First-principles data

[PET-OMAD-S (machine-learned potential)] Pt3Sc2Mg2 [R-3m, #166], (0001) in-plane biaxial strain of +1.5%: strain energy = 4.965 meV atom⁻¹, direction-averaged in-plane stress σ_ip (positive for tension) = 2.861 GPa
[rev-vdW-DF2] NiFe3 [P2/m, #10]: N(E) within ~0.2 eV of E_F = 1.028 states/eV per atom, avg. Fermi velocity v_F = 2.677 10⁵ m/s, near-E_F spin polarization = -39.85 %, maximum site-projected spin moment = 2.474 Bohr magnetons